r²SCAN+rVV10 gives the etch step (*N)(*O)2SiF + HF(g) → (*N)(*O)SiF2 + *OH (HF breaking the Si-O back bond, with a neighbouring group of the surface as the proton's relay) on amorphous Si2N2O terminated with 1.7 NH2, 3.4 OH and 3.4 NH groups per nm² (at the Si that starts bonded to F at 1.59, O at 1.62, O at 1.62 and N at 1.70 Å, whose 1.62 Å bond breaks, 1.18 nm² cell) (remark: this method missed its lab check on barriers; its edge-sharing tetrahedra may be unusually reactive; one patch of a glass that a learned potential made; one site of one small amorphous model; the saddle may be that of another motion; the surface is metastable, as it has a lower form) an activation energy Ea with respect to the adsorbed reactant state of 1.88 eV, a transition state energy ETS referenced to the free reactants of 1.05 eV and an Ea (reverse) of 1.50 eV. r²SCAN predicts that Cu on the La site (CuLa) in hexagonal lanthanum oxide (net spin 2 μB at charge +2 and 1 μB at charge +1) (remark: it has rearranged away from the named sites; the same atoms are lower as another defect; one charge would lose its carrier to a band) has a ΔQ (+2/+1) of 2.26 amu^½ Å and a maximum displacement of any atom between the q = +2 and q = +1 geometries of 0.10 angstrom.